According to CCSD(T) with measured sublimation enthalpies, the reaction of W(CO)₆ gas with 12 H₂ gas to form solid tungsten, 3 C₂H₄(g) and 6 H₂O(g) has a Δ_rH(298 K) of -3.80 eV. At the ωB97M-V with measured sublimation enthalpies level, the reaction MoO2Cl2(g) + 5/3 BH3(g) → Mo(s) + 2/3 BCl3(g) + BH2OH(g) + H2O(g) (remark: this method missed its lab check) shows a Δ_rH(298 K) of -4.13 eV. According to ωB97M(2) with measured sublimation enthalpies, the reaction 1/3 AlH3(N(CH3)3)(g) + 1/2 [RhCl(CO)2]2(g) → Rh(s) + 1/3 AlCl3(g) + 1/3 N(CH3)3(g) + 2 CO(g) + 1/2 H2(g) (remark: the same calculation in ωB97M-V missed its lab check) has a Δ_rH(298 K) of 0.17 eV. According to ωB97M(2) with measured sublimation enthalpies, the reaction Ir(cod)Cp(g) + 1/2 CH3OH(g) → Ir(s) + cod(g) + CpH(g) + 1/2 HCHO(g) (cod: 1,5-cyclooctadiene) (remark: the same calculation in ωB97M-V missed its lab check) has a Δ_rH(298 K) of 1.51 eV.